1. A15 Mo3Sn [Pm-3n]: r2SCAN+SOC N(E) within ~0.2 eV of E_F 0.556 states/eV per atom
2. Lu2O2Cl5 [Cmmm]: DFT (PBEsol) average volume per atom 24.0 A^3/atom
3. AgLiIn2Te4 [I-4]: r2SCAN0 calculated E_g (direct) 2.468 eV
4. SrBi2PbO6 [R3], cell parameters taken from SrBi2TiO6: hybrid DFT (HSE06) absorption edge at α = 10 μm⁻¹ 3.222 eV, R(589 nm) 17.07 %, refractive index at 589 nm 2.408, imaginary part of the refractive index at 589 nm 0.000, refractive index at 193 nm 2.580, imaginary part of the refractive index at 193 nm 1.239